Computed values

- Hf4ZrS9Te in P3m1, +1% biaxial strain in the (0001) plane: rev-vdW-DF2 density of states N(E) averaged over approximately E_F ± 0.4 eV 0.197 states/eV per atom, strain energy E_s 2.060 meV/atom, average in-plane stress (σ_xx + σ_yy)/2 (tensile > 0) 1.405 GPa
- Au7In2Ga2 in C2/m, under 15 GPa: r2SCAN density of states N(E) averaged over approximately E_F ± 0.4 eV 0.266 states/eV per atom
- AlIn3Ga4N6Sb2 in Pm: PBEsol density of states N(E) averaged over approximately E_F ± 0.4 eV 0.181 states/eV per atom
- FeSi5 in I4/mcm, under biaxial strain of -3% in the (001) plane, other dimensions fixed: r2SCAN+rVV10 density of states N(E) averaged over approximately E_F ± 0.4 eV 0.428 states/eV per atom, strain energy E_s 28.38 meV/atom, average in-plane stress (σ_xx + σ_yy)/2 (tensile > 0) -12.79 GPa
- Ta11Cr in Cmmm: PBEsol density of states N(E) averaged over approximately E_F ± 0.4 eV 1.247 states/eV per atom
- CdCu7O8 in P3m1, (0001) in-plane biaxial strain of -0.5%: PBEsol density of states N(E) averaged over approximately E_F ± 0.4 eV 1.020 states/eV per atom, strain energy E_s 0.257 meV/atom, average in-plane stress (σ_xx + σ_yy)/2 (tensile > 0) -0.695 GPa
- WV2MoSe8 in Cm: vdW-DF-cx density of states N(E) averaged over approximately E_F ± 0.4 eV 0.415 states/eV per atom
- MgAg2TeSe4 in Imma, (010) in-plane biaxial strain of +1%: r2SCAN (remark: doubtful: the k-mesh, or the interpolation on it, may be too coarse) density of states N(E) averaged over approximately E_F ± 0.4 eV 0.277 states/eV per atom
- NaCuZrTe3 in Cmcm: N12 density of states N(E) averaged over approximately E_F ± 0.4 eV 0.187 states/eV per atom
- Mo3Co4Ni5 in P4/mmm, -1.5% strain applied along the [110] axis: PBEsol density of states N(E) averaged over approximately E_F ± 0.4 eV 1.269 states/eV per atom, strain energy E_s 2.468 meV/atom, σ_uniaxial (tensile > 0) -4.898 GPa
- MoIrSi in Pnma: LAK density of states N(E) averaged over approximately E_F ± 0.4 eV 0.666 states/eV per atom
- TaNb2MoC4 in P1, ordered, space group Cm: LDA (remark: doubtful: the cells may differ in a second way, such as a distortion that only some of them made, so their differences needn't come from the stated change) density of states N(E) averaged over approximately E_F ± 0.4 eV 0.323 states/eV per atom